Within r2SCAN+rVV10, the reaction HfCp(NMe2)3 → C11H22HfN3* + H* (by C-H scission; HfCp(NMe2)3 = (cyclopentadienyl)tris(dimethylamido)hafnium) on clean Cu(100) (1.01 nm² cell) (remark: crowded by its periodic images) is found to have an atoms-in-molecules (AIM) charge of the reacting Cu atom at the transition state of 0.17 e, an atoms-in-molecules (AIM) charge of the reacting C atom at the transition state of 0.23 e and an atoms-in-molecules (AIM) charge of the reacting H atom at the transition state of -0.13 e.